Simulation summary

Q: What does rev-vdW-DF2 give for one Ti_N substitutional defect at 2.1 Å depth under the TiN(100) surface (relaxed Ti position: off-site) (remark: this method missed its lab check on pure metals; metastable, as a structure with a displaced host atom lies over 1 eV lower; reference state: run without spin, though it may be magnetic)?
A: The impurity segregation energy, E(this site) − E(same site type 4.3 Å deep) is 0.32 eV.

Task: estimate the r²SCAN result for Re on Ag's site at the coherent twin boundary on (111) in Ag (Fm-3m) (remark: not checked against measurements).
Answer: segregation energy at the site closest to the fault plane (negative = bound) 0.063 eV and ΔE_seg (most favorable site near the fault, negative = segregation favored) 0.012 eV

Q: What does PBEsol on r²SCAN geometries give for Ta substituting for Ti at the unstable stacking fault for 1/3[-12-10] slip on (10-10) in titanium (Ti) (P6_3/mmc, #194) (remark: not checked against measurements)?
A: The segregation energy at the site closest to the fault plane (negative = bound) is -0.183 eV.

Task: estimate the RPBE on r²SCAN geometries result for Mo substituting for Al at the (110) antiphase boundary in AlIr (Pm-3m, #221) (displacement vector 1/2[1-11], after lateral displacement from the ideal structure) (remark: not checked against measurements; the guest's magnetic state differs between sites).
Answer: segregation energy at the site closest to the fault plane (negative = bound) -1.147 eV

Task: estimate the PBEsol on r²SCAN geometries result for Ni substituting for Rh at the (111) coherent twin boundary in rhodium (Rh) (Fm-3m, #225) (remark: not checked against measurements; this method finds another magnetic state).
Answer: segregation energy at the site closest to the fault plane (negative = bound) -0.051 eV and segregation energy on the site near the fault that is lowest in r2SCAN but not in this method, negative if bound -0.017 eV

Q: What does r²SCAN+rVV10 on rescaled rev-vdW-DF2 geometries give for Co/Si-terminated CoSi(100) with one Si atom in the outermost plane replaced by Sc (remark: the same calculation in rev-vdW-DF2 missed its lab check on pure metals; the slab may have a lower magnetic state)?
A: The impurity segregation energy, E(this site) − E(same site type 4.4 Å deep) is -1.31 eV.

Task: estimate the BEEF-vdW on rescaled rev-vdW-DF2 geometries result for substitutional B on one Al site 2.9 Å below the Al-terminated NiAl(100) surface (remark: the same calculation in rev-vdW-DF2 missed its lab check on pure metals).
Answer: impurity segregation energy, E(this site) − E(same site type 5.7 Å deep) -0.12 eV

Q: What does RPBE on rescaled rev-vdW-DF2 geometries give for substitutional Ge at the Si site 0.4 Å below the Sc-terminated ScSi(010) surface (lattice constants c < a < b) (remark: the same calculation in rev-vdW-DF2 missed its lab check on pure metals; run without spin, though it may be magnetic; reference state: run without spin, though it may be magnetic)?
A: The impurity segregation energy, E(this site) − E(same site type 5.4 Å deep) is -0.15 eV.